DFT results

- hexagonal GaN, silver-on-gallium substitution (Ag_Ga), net spin 1 μB at charge -1 and 0 μB at charge -2, in a metastable form at charge -1: DFT-r2SCAN (remark: the carrier changes its orbital on the way; such barriers missed their lab check, and real ones can be far lower) classical electron capture barrier at charge -1 from the configuration coordinate diagram 0.10 eV, ΔEb for e⁻ capture (Marcus), initial charge state -1 0.12 eV, Marcus hole-capture barrier, q = -2 0.73 eV
- Si nitride Si-N bond cleavage by H3PO4 + H3O⁺ (Si(NHSiH3)2(OH)-NHSiH3 cluster, water as solvent), 3 further explicit waters, etchant at 1 mol/L, its parts already together, a second alternative to the lowest path found, associative path: ωB97M-V/SMD//B3LYP-D4 (remark: this method missed its lab check; ωB97M-V's Si-N barriers are far below those from measured etch rates) largest free energy barrier at 25 °C measured from the reactants or any preceding minimum 43.3 kJ mol⁻¹
- the first intermediate in the aqueous cleavage of the Si-Si bond of Si(SiH3)(OH)2-SiH3 (a cluster model of silicon) by NH3, 3 further explicit waters, etchant at 1 mol/L, associative path; at this point: adduct: B3LYP-D4/C-PCM length of the Si–Si bond to the leaving group 2.354 Å, d(Si–N) of the new bond 2.246 Å, angle between the newly bound group and the leaving group at the reaction center 84 degrees
- CO on Si-terminated tetragonal WSi2(112): detailed balance with unit sticking on rev-vdW-DF2 (remark: this method missed its lab check on binding energies) log10 k_des (s⁻¹) at 200 °C 7.6, log10 k_des (s⁻¹) at 300 °C 9.1, log10 k_des (s⁻¹) at 400 °C 10.0
- initially bare Al(100), after adsorbing 12.6 O per nm², removal of one surface atom as AlO(g), 1.27 nm² cell: RPBE//r2SCAN+rVV10 (remark: not checked against measurements; a rebuilt layer, which a real surface needn't reach; an upper bound) lowest-energy removal cost among the sites examined, any ligands taken off the surface 5.36 eV
- the aqueous cleavage of the Si-O bond of Si(OH)2F-OSi(OH)3 (a cluster model of SiO2) by HF with acetic acid, 3 further explicit waters, etchant at 1 mol/L, its parts already together, associative path: ωB97M-V/SMD//B3LYP-D4 (remark: this method missed its lab check) largest free energy barrier at 25 °C measured from the reactants or any preceding minimum 34.0 kJ mol⁻¹, base-10 logarithm of the per-bond Eyring rate in s⁻¹ at 25 °C and a pre-associated etchant concentration of 1 mol L⁻¹ 6.8
- α-Al2O3 in R-3c, silicon-on-aluminum substitution complexed with a vacancy on the oxygen sublattice (Si_Al–V_O), charge 0, spin 1/2, about C1 symmetry, nucleus: O with 1 Si at 1.81 Å and 3 Al at 1.88 to 1.98 Å, 1.81 Å from the atom with the most spin: DD-PBE0 on HSE06 geometries (remark: this charge is never the stable one) isotropic ¹⁷O hyperfine constant A_iso -54.8 MHz, ¹⁷O axial hyperfine parameter b with A∥ = a + 2b -5.68 MHz, ¹⁷O CQ -2.78 MHz, spin density integrated over the atom's Voronoi cell 0.035 electrons
- CuAu-type In0.5Ga0.5As, vacancy on the arsenic sublattice complexed with a hydrogen interstitial defect (V_As–H_i), an ordered alloy, in its lowest form at each charge: DFT-r2SCAN (remark: not checked against measurements) P_min (q = +2, EF at VBM), lowest principal value of the elastic dipole tensor Pij (P > 0 for expansion) -1.8 eV, intermediate principal double-force moment of the defect (elastic dipole, positive = expansive), charge +2, Fermi level at the top of the valence band 1.1 eV, largest elastic dipole eigenvalue at charge +2, Fermi energy at the valence-band maximum (positive if the lattice expands) 10.7 eV